Computed values

Compound & Symmetry & Theory & Mean Cr spin magnetic moment including the spin polarization it induces [μ_B] & Mean Fe spin magnetic moment including the spin polarization it induces [μ_B] \\
\hline
HfCrFe & Imma & r²SCAN & 1.66 & 1.61 \\